Hg₂ZnS₃ (Cmc2₁) was studied in HSE06, where its calculated minimum vertical gap between the valence and conduction bands equals 1.29 eV. the (113) NiIr₃Si₂ surface (P-4m2) (without spin polarization) was studied in r2SCAN, where its work function Φ equals 5.10 eV. Within r2SCAN, GaAl₂N₃ (Cc) is found to have a rigidity modulus of 125 GPa and an elastic modulus of 312 GPa. Within the study of doping limits (r2SCAN+rVV10, against HSE06's band edges), Ga3Te2S (C2/m) is found to have a lowest Fermi level attainable by p-type doping, referenced to the VBM of -1.00 eV. La6Hf10SnSe6S20 (C2/m) was studied in r2SCAN, where its V/N equals 23.7 Å³/atom. the (001) Ba₂Sr₂Hf₃Nb₄O₁₅ surface (P4/mmm) (same orientation, cut at a different position) was studied in r2SCAN, where its surface energy σ equals 1.19 J/m2. tetragonal SiS₂ was studied in r2SCAN, where its calculated Eg equals 3.53 eV. Interstitial hydrogen in SrSi₃O₇ (P2₁) was studied in r2SCAN, against HSE06's band edges, where its EC − ED equals 2.05 eV, its acceptor level position above Ev equals 4.63 eV, its deepest defect transition level, from the nearer of the VBM and CBM equals 2.05 eV and its formation energy of H_i⁺ at the VBM relative to H₂ gas equals -2.77 eV. HfSiTe (I4/mmm) was studied in r2SCAN+D4, where its calculated Eg equals 0.00 eV. SrBe4SnO7 (P63mc) (compare: mixture) was studied in BEEF-vdW against the same mixture relaxed again, where its reaction energy for formation from competing phases with the BEEF-vdW functional equals -28 meV/atom. Ni₅Ir₂Al₅Si₃ (R3m) was studied in r2SCAN, where its V/N equals 12.6 Å³/atom. NiZrTe2 (Pmna) was studied in r2SCAN, where its heat of formation equals -0.80 eV per atom. Y₇Pd₂Au (Cmc2₁) was studied in r2SCAN, where its largest local moment equals 0.23 μ_B, its Js equals 0.12 T and its absolute spin polarisation at the Fermi level equals 7 %. Cu₄Mg₄NiO₉ (Imm2) was studied in HSE06, where its V/N equals 9.7 Å³/atom. NbIrZn₂ (F-43m) was studied in r2SCAN, where its net magnetization equals 0.00 μ_B/atom. Na₂Ba₄O₅ (R-3m) was studied in r2SCAN+rVV10, where its V/N equals 18.4 Å³/atom. Within r2SCAN, CsMg₄B₃N₆ (P-1) is found to have a net magnetization of 0.00 μ_B/atom. Within r2SCAN, against HSE06's band edges, interstitial hydrogen in hexagonal ZnTe (P6₃mc) is found to have an EC − ED of 1.28 eV, an acceptor level position above Ev of 0.98 eV, a deepest defect transition level, from the nearer of the VBM and CBM of 0.98 eV and a defect formation energy of interstitial hydrogen in the +1 charge state for EF at the top of the valence band of 1.30 eV. Na₂CaMn₂GeV₂O₁₂ (I4₁/acd) was studied in HSE06, where its calculated minimum vertical gap between the valence and conduction bands equals 2.81 eV. CuMgVO₄ (Imma) was studied in r2SCAN+U, where its heat of formation equals -2.19 eV per atom. BaTmCuS₃ (P2₁/m) was studied in r2SCAN (remark: 4f moments left out), where its net magnetization equals 0.00 μ_B/atom. Within r2SCAN+rVV10, against HSE06's band edges, a sulfur dopant on a chlorine site in Ag₂PdCl₄ (Pbca) is found to have an EC − ED of 1.82 eV, an acceptor transition level of the dopant relative to the valence-band maximum of 1.25 eV and a deepest defect transition level, from the nearer of the VBM and CBM of 1.24 eV. LiBaAgSiO₄ (I-4) was studied in HSE06, where its calculated Eg equals 3.75 eV. NiPt₂SnSb₂ (P6₃/mmc) was studied in r2SCAN, where its net magnetization equals 0.00 μ_B/atom.